DFT results

| Compound | System | Functional | Result |
|---|---|---|---|
| corundum (aluminum oxide) | (C(O) + C(O)) complex, defect charge -1, electron spin 1/2, point symmetry ~C1 | HSE06 | net unpaired spin on all aluminum atoms combined 0.18 electrons; net unpaired spin on all carbon atoms combined 0.70 electrons; net unpaired spin on all oxygen atoms combined 0.12 electrons |
| wurtzite aluminum nitride | (Hf(Al) + H(i)) complex, defect charge -1, electron spin 1/2, point symmetry ~C1 | DD-PBE0 on HSE06 geometries | net unpaired spin on all aluminum atoms combined 0.37 electrons; net unpaired spin on all hydrogen atoms combined 0.00 electrons; net unpaired spin on all hafnium atoms combined 0.31 electrons; net unpaired spin on all nitrogen atoms combined 0.32 electrons |